DFT results

1. Ag$_{8}$InGa$_{7}$O$_{16}$ (P1): r²SCANh total magnetic moment per atom 0.00 μ_B/atom